DFT results

| Formula | Method | Areal energy density of the interface [J m-2] |
|---|---|---|
| AlGaSb<sub>2</sub>(001) with a NbN overlayer | DFT (r2SCAN) | 0.99 |
| AlGaN<sub>2</sub>(0001) with a CuAl<sub>2</sub> overlayer | DFT (r2SCAN) | 0.48 |
| InGaAs<sub>2</sub>(110) with a Ti overlayer | DFT (r2SCAN) | -0.92 |
| CrB2 on diamond(111) | DFT (r2SCAN) | 4.01 |
| 3C-SiC(110) with a NbN overlayer | DFT (r2SCAN) | 1.21 |
| β-Ga<sub>2</sub>O<sub>3</sub>(100) with a VSb<sub>2</sub> overlayer | DFT (r2SCAN) | 0.95 |
| InP(110) with an Yb overlayer | DFT (r2SCAN) | -2.92 |
| InGaAs<sub>2</sub>(110) with a Lu overlayer | DFT (r2SCAN) | -3.70 |
| β-Ga<sub>2</sub>O<sub>3</sub>(100) with an In overlayer | DFT (r2SCAN) | 0.90 |
| GaN(0001) with a Lu overlayer | DFT (r2SCAN) | -3.98 |
| Mg2Er on GaN(0001) | DFT (r2SCAN) | -0.93 |
| MoN on AlGaN2(10-10) | DFT (r2SCAN) | 1.05 |
| Si(110) with a PdH overlayer | DFT (r2SCAN) | -1.57 |
| GaN(000-1) with a Gd<sub>5</sub>Si<sub>3</sub> overlayer | DFT (r2SCAN) | 0.26 |